compound	system	theory	remark	mean BEC of Gd [e]	mean BEC of Hf [e]	mean BEC of O [e]
vacancy-compensated Gd-doped HfO<sub>2</sub> (monoclinic, P21/c) with 6.25% Gd on cation sites and 1.56% vacancies on O sites	clamped to the polar phase's (111) plane at -2% biaxial strain, in its own lowest orientation, one quasi-random Hf30Gd2O63 cell	r²SCAN+rVV10	the monoclinic phase is strongly distorted	3.97	5.14	-2.57